Calculated properties

AuNiBi2 (10-10) (No. 164), film 11.3 angstroms in thickness
functional: r2SCAN+rVV10
surface energy γ: 0.77 J/m2

Ag5Zn2Ga4 (100) (No. 12), film 9.2 angstroms in thickness
functional: SevenNet-l3i5 (machine-learned potential)
surface energy γ: 0.72 J/m2

TiPdNiSn (110) (No. 216), film 6.6 angstroms in thickness
functional: r2SCAN+rVV10
surface energy γ: 1.68 J/m2

MgCd4SeTe4 (010) (No. 8), film 4.5 angstroms in thickness
functional: PET-MAD-S 1.6 (machine-learned potential)
surface energy γ: 0.27 J/m2

CaLaCo4Ge4 (101) (No. 123), film 11.1 angstroms in thickness
functional: HSE06
remark: doubtful: it includes the strain energy of another functional's geometry
surface energy γ: 1.63 J/m2

Y3NiZn2Al3 (10-10) (No. 189), film 6.0 angstroms in thickness
functional: HISS
remark: doubtful: it includes the strain energy of another functional's geometry
surface energy γ: 1.42 J/m2

KInTe2 (I4/mcm), (100) surface, 17.1 Å film
functional: HSE06
surface energy γ: 0.15 J/m2

TiS (I41md), (100) surface, 11.2 Å film
functional: PBEsol
surface energy γ: 2.13 J/m2

β′-TiCu4 (100), film 8.7 angstroms in thickness
functional: OFR2
remark: doubtful: it includes the strain energy of another functional's geometry
surface energy γ: 2.25 J/m2

Ag5Al2 (110) (No. 139), film 10.8 angstroms in thickness
functional: SOGGA
remark: doubtful: it includes the strain energy of another functional's geometry
surface energy γ: 1.21 J/m2

Tl2MnCl2Br4 (I4/mmm), (101) surface, 22.8 Å film
functional: HSE06
surface energy γ: 0.04 J/m2

Pd5NiGeSi2 (Amm2), (010) surface, 16.9 Å film
functional: r2SCAN+rVV10
surface energy γ: 1.84 J/m2

Mg5Sb (100) (No. 65), film 8.9 angstroms in thickness
functional: PBEsol+D3(BJ)
remark: doubtful: it includes the strain energy of another functional's geometry
surface energy γ: 0.99 J/m2

Sc5Ag4Al (110) (No. 123), film 4.8 angstroms in thickness
functional: PBEsol
surface energy γ: 1.33 J/m2

HfRu2Si2 (I4/mmm), (100) surface, 8.1 Å film
functional: r2SCAN-L
remark: doubtful: it includes the strain energy of another functional's geometry
surface energy γ: 2.31 J/m2

ordered AgCl0.5Br0.5 (010) (No. 42), film 17.7 angstroms in thickness
functional: PBEsol
surface energy γ: 0.09 J/m2